{"formula": "Ge2 Si3", "sg": "R3m, rhombohedral", "case": "neutral Si-on-Ge antisite defect (next to 4 Ge), calculated in a cell of 40 atoms", "xc": "DFT (PBE)", "average outward displacement of the defect's nearest neighbors [Å]": -0.039, "largest displacement magnitude among host-lattice atoms [Å]": 0.049}
{"formula": "Mo1 Si4 W1", "sg": "C2/m, monoclinic", "case": "neutral Mo-on-W antisite defect, calculated in a cell of 36 atoms", "xc": "DFT (PBEsol)", "average outward displacement of the defect's nearest neighbors [Å]": -0.003, "largest displacement magnitude among host-lattice atoms [Å]": 0.004}
{"formula": "SiO2", "sg": "Ima2", "case": "neutral O vacancy (site 3 of 3), 36-atom cell", "xc": "DFT (PBEsol)", "average outward displacement of the defect's nearest neighbors [Å]": -0.354, "largest displacement magnitude among host-lattice atoms [Å]": 0.361}
{"formula": "Ge7 Si1", "sg": "P3m1, trigonal", "case": "neutral Si vacancy defect, calculated in a cell of 32 atoms", "xc": "DFT (PBEsol)", "average outward displacement of the defect's nearest neighbors [Å]": -0.237, "largest displacement magnitude among host-lattice atoms [Å]": 0.588}
{"formula": "Ge4 Si1 Sn1", "sg": "Imm2, orthorhombic", "case": "neutral Ge vacancy defect (site 2 of 4), calculated in a cell of 30 atoms", "xc": "DFT (PBEsol)", "average outward displacement of the defect's nearest neighbors [Å]": -0.379, "largest displacement magnitude among host-lattice atoms [Å]": 0.445}
{"formula": "Mo1 W1", "sg": "P4/mmm, tetragonal", "case": "neutral Mo vacancy defect, biaxial ε_∥ = +0.75% on (001), 32 atoms/cell", "xc": "DFT (PBE)", "average outward displacement of the defect's nearest neighbors [Å]": -0.021, "largest displacement magnitude among host-lattice atoms [Å]": 0.033}
{"formula": "Al1 Ga2 N3", "sg": "I-4m2, tetragonal", "case": "neutral Al vacancy defect, calculated in a cell of 30 atoms", "xc": "DFT (PBEsol)", "average outward displacement of the defect's nearest neighbors [Å]": 0.231, "largest displacement magnitude among host-lattice atoms [Å]": 0.232}
{"formula": "Mg2 S1 Se1", "sg": "Cm, monoclinic", "case": "neutral Se vacancy defect (site 2 of 3), calculated in a cell of 36 atoms", "xc": "DFT (r2SCAN)", "average outward displacement of the defect's nearest neighbors [Å]": -0.280, "largest displacement magnitude among host-lattice atoms [Å]": 0.345}